First-principles data

Formula & Case & Functional & Remark & ¹⁷O quadrupolar coupling constant C_Q [MHz] \\
\hline
a-InGaZnO4 (cooling rate 270 K/ps) & O atom (bonded to 1 In and 2 Zn at 1.84 to 2.03 Å), pristine, quenched model 3 & HSE06 on r2SCAN geometries & such values missed their lab check; a learned potential made the glass & 4.26 \\